First-principles data

Compound & Space group & Theory & Result & lab value \\
\hline
B$_{4}$C & Cm, No. 8 & Boltzmann equation in r2SCAN & share of the lattice thermal conductivity that is tunnelling between modes at 300 K by the Boltzmann equation in r2SCAN 0.21 %; ratio of the best direction's lattice thermal conductivity to the worst's at 300 K by the Boltzmann equation in r2SCAN 1.16; lattice thermal conductivity in its worst direction at 300 K by the Boltzmann equation in r2SCAN 144.21 W/(m K); mean width of the phonons, as a share of their frequency, at 300 K by the Boltzmann equation in r2SCAN 0.18 %; mean lattice thermal conductivity in r2SCAN at 300 K 154.9 W/(m K) & B4C (rhombohedral, R-3m): thermal conductivity = 28 W/(m K) (ceramic, 293 K) \\
CuCdAlTe$_{3}$ & Cm, No. 8 & Boltzmann equation in r2SCAN+rVV10 & share of the lattice thermal conductivity that is tunnelling between modes at 300 K by the Boltzmann equation in r2SCAN 0.98 %; ratio of the lattice thermal conductivity in r2SCAN with dispersion forces at 300 K in the best direction to that in the worst 1.3; lattice thermal conductivity in r2SCAN with dispersion forces at 300 K in the worst direction 5.00 W/(m K); mean width of the phonons, as a share of their frequency, in r2SCAN with dispersion forces at 300 K 1.5 %; mean lattice thermal conductivity at 300 K by the Boltzmann equation in r2SCAN 5.54 W/(m K) & - \\
In$_{2}$GaAlSiTe$_{4}$ & P$\bar{3}$m1, No. 164 & Boltzmann equation in r2SCAN+rVV10 & share of the lattice thermal conductivity that is tunnelling between modes at 300 K by the Boltzmann equation in r2SCAN 1.00 %; ratio of the best direction's lattice thermal conductivity to the worst's at 300 K by the Boltzmann equation in r2SCAN 25.65; lattice thermal conductivity in its worst direction at 300 K by the Boltzmann equation in r2SCAN 0.39 W/(m K); mean width of the phonons, as a share of their frequency, at 300 K by the Boltzmann equation in r2SCAN 0.80 %; mean lattice thermal conductivity at 300 K by the Boltzmann equation in r2SCAN 6.81 W/(m K) & - \\
rock-salt AlN & - & Boltzmann equation in r2SCAN+rVV10 & share of the lattice thermal conductivity that is tunnelling between modes at 300 K by the Boltzmann equation in r2SCAN 0.75 %; ratio of the best direction's lattice thermal conductivity to the worst's at 300 K by the Boltzmann equation in r2SCAN 1.00; lattice thermal conductivity in its worst direction at 300 K by the Boltzmann equation in r2SCAN 79.38 W/(m K); mean width of the phonons, as a share of their frequency, at 300 K by the Boltzmann equation in r2SCAN 0.76 %; mean lattice thermal conductivity at 300 K by the Boltzmann equation in r2SCAN 79.38 W/(m K); mean lattice thermal conductivity in r2SCAN with dispersion forces at 300 K in grains of 20 nm 23.3 W/(m K) & AlN (P63mc): thermal conductivity = 2.5 W/(cm K) (single crystal, 300 K, grown by sublimation) \\